Within r2SCAN+rVV10, a (110) slab of Bi₂SnZn (space group I4̄2d, tetragonal) (terminated by Bi over ZnSn) is found to have a surface energy of 0.52 J m-2.
Within r2SCAN+U+rVV10, a (011̄3) slab of NiO₂H₂ (space group P3̄m1, trigonal) (terminated by H (out of NiH₂) over O, NiH (out of NiH₂) and O) is found to have a surface energy of 0.61 J m-2.